According to rev-vdW-DF2, the CCCH₂CH₂CHO adsorbate on Ir(100) (remark: this method missed its lab check) has a formation energy relative to CH₄(g), H₂O(g) and H₂(g) of 3.99 eV. According to r²SCAN, a Ga vacancy near the interface of pseudomorphic Al0.25Ga0.75N on GaN(0001) (1.0 Å into the Al0.25Ga0.75N from interface 2, the N face, (000-1), of GaN against Al0.25Ga0.75N, at a site bonded to 4 N, Fermi level at the VBM of GaN, against α-Ga) (remark: one site in one model; a broken-symmetry spin state; not checked against measurements) has a defect formation energy E_f for q = +1 of 7.47 eV.